Simulation summary

compound	symmetry	theory	result
RhNi2FeN	P4/mmm, no. 123	DFT-r2SCAN	N(E_F) 0.78 per eV per atom
AlMn5Ti2B2	P4/mbm, no. 127	DFT-r2SCAN	site-projected magnetic moment of Ti -0.69 Bohr magnetons; site-projected magnetic moment of Al -0.05 Bohr magnetons; site-projected magnetic moment of B -0.16 Bohr magnetons
Cu2WO5	C2/m	DFT-r2SCAN	electron effective mass m_n* (density of states) 7.4 m_0; conduction-band effective DOS at 300 K 5.1e+20 cm^-3; energy difference from the first conduction band to the next with the same spin 0.00 eV; m_h* 5.5 m_0; m*_DOS,h 5.6 m_0; effective DOS N_v (T = 300 K) 3.3e+20 cm^-3
Be13Tm	Fm-3c, no. 226	DFT-r2SCAN	N_5d(E_F) of Tm in states/(eV·Tm atom) 0.54
3R-Ta2CS2	R-3m	r2SCAN+rVV10	mean atoms-in-molecules (AIM) basin volume for Ta 11.3 Å³; mean atoms-in-molecules (AIM) basin volume for C 11.9 Å³; mean atoms-in-molecules (AIM) basin volume for S 22.8 Å³
PuRu2	Fd-3m	DFT-r2SCAN	volume-specific absorption cross-section σ_abs/V of a small sphere in H₂O (400–700 nm) 11 μm²/μm³; volume-specific absorption cross-section σ_abs/V of a small sphere in H₂O (700–1350 nm) 2.8 μm²/μm³
Ru3VTa4	Pmmm, no. 47	DFT-r2SCAN	imaginary part of the dielectric constant due to interband transitions at 3 eV 22; imaginary part of the dielectric constant due to interband transitions at 5 eV 15
YAuGa	P63/mmc	DFT-r2SCAN	imaginary part of the dielectric constant due to interband transitions at 0.5 eV 18; imaginary part of the dielectric constant due to interband transitions at 0.75 eV 19; imaginary part of the dielectric constant due to interband transitions at 1 eV 16; imaginary part of the dielectric constant due to interband transitions at 1.25 eV 20; imaginary part of the dielectric constant due to interband transitions at 1.5 eV 12; imaginary part of the dielectric constant due to interband transitions at 2 eV 15